Q: What does r²SCAN give for hexagonal Y3NiHg2In3 in P-62m, #189?
A: The N_4d(EF) of Y in states/(eV·Y atom) is 0.67, the N_3d(EF) of Ni in states/(eV·Ni atom) is 0.21, the N_5d(EF) of Hg in states/(eV·Hg atom) is 0.023, the N_5s(EF) of In in states/(eV·In atom) is 0.015 and the N_5p(EF) of In in states/(eV·In atom) is 0.32.

Task: estimate the r²SCAN result for tetragonal CaCoIn6 in P4/mmm, #123.
Answer: N_3d(EF) of Ca in states/(eV·Ca atom) 0.30, N_3d(EF) of Co in states/(eV·Co atom) 1.01, N_5s(EF) of In in states/(eV·In atom) 0.047 and N_5p(EF) of In in states/(eV·In atom) 0.32

Q: What does r²SCAN give for tetragonal CaMg8Cu4 in I4/mmm, #139?
A: The N_3d(EF) of Ca in states/(eV·Ca atom) is 0.87 and the N_3d(EF) of Cu in states/(eV·Cu atom) is 0.072.

Task: estimate the r²SCAN result for tetragonal Ti2Ni9Sn in P4/mmm, #123.
Answer: N_3d(EF) of Ti in states/(eV·Ti atom) 0.10, N_3d(EF) of Ni in states/(eV·Ni atom) 0.13, N_5s(EF) of Sn in states/(eV·Sn atom) 0.017 and N_5p(EF) of Sn in states/(eV·Sn atom) 0.22

Q: What does r²SCAN give for cubic Ta6MnAl in Pm-3, #200?
A: The N_5d(EF) of Ta in states/(eV·Ta atom) is 0.73, the N_3d(EF) of Mn in states/(eV·Mn atom) is 0.39 and the N_3p(EF) of Al in states/(eV·Al atom) is 0.14.

Q: What does r²SCAN give for orthorhombic Hf3NiRh2Ga2Al in Amm2, #38?
A: The N_5d(EF) of Hf in states/(eV·Hf atom) is 0.59, the N_3d(EF) of Ni in states/(eV·Ni atom) is 0.42, the N_4d(EF) of Rh in states/(eV·Rh atom) is 0.48, the N_4s(EF) of Ga in states/(eV·Ga atom) is 0.022, the N_4p(EF) of Ga in states/(eV·Ga atom) is 0.41 and the N_3p(EF) of Al in states/(eV·Al atom) is 0.43.

Q: What does r²SCAN give for rhombohedral silver in R-3m, #166?
A: The N_4d(EF) of Ag in states/(eV·Ag atom) is 0.038.

Task: estimate the r²SCAN result for tetragonal Y5CoRh4 in P4/mmm, #123.
Answer: N_4d(EF) of Y in states/(eV·Y atom) 0.30, N_3d(EF) of Co in states/(eV·Co atom) 0.17 and N_4d(EF) of Rh in states/(eV·Rh atom) 0.30

Q: What does r²SCAN give for orthorhombic ScNiP in Pnma, #62?
A: The N_3d(EF) of Sc in states/(eV·Sc atom) is 0.078, the N_3d(EF) of Ni in states/(eV·Ni atom) is 0.047 and the N_3p(EF) of P in states/(eV·P atom) is 0.011.

Q: What does r2SCAN+U give for triclinic CoAm2O4 in P-1, #2?
A: The N_3d(EF) of Co in states/(eV·Co atom) is 0.11, the N_6d(EF) of Am in states/(eV·Am atom) is 0.047, the N_5f(EF) of Am in states/(eV·Am atom) is 1.07 and the N_2p(EF) of O in states/(eV·O atom) is 0.094.

Q: What does r²SCAN give for tetragonal Hf2Pt2In in P4/mbm, #127?
A: The N_5d(EF) of Hf in states/(eV·Hf atom) is 0.53, the N_5d(EF) of Pt in states/(eV·Pt atom) is 0.16, the N_5s(EF) of In in states/(eV·In atom) is 0.026 and the N_5p(EF) of In in states/(eV·In atom) is 0.24.

Q: What does r²SCAN give for orthorhombic Sc5In in Amm2, #38?
A: The N_3d(EF) of Sc in states/(eV·Sc atom) is 0.91, the N_5s(EF) of In in states/(eV·In atom) is 0.016 and the N_5p(EF) of In in states/(eV·In atom) is 0.28.